1. ordered Hf0.75Zr0.25N (space group Pm-3m), carbon-on-nitrogen substitution (next to 6 Hf), 1 of 16 replaced: DFT (PBEsol) density of states within about 0.4 eV of the Fermi level 0.293 states/eV per atom
2. PtPdSe4 (space group P2/m), neutral Pd-on-Se antisite (next to 2 Pd and 1 Pt), 24-atom cell, from the pure elements: PET-OMAD-S (machine-learned potential) (remark: doubtful: it includes the strain energy of another functional's geometry) formation energy 1.08 eV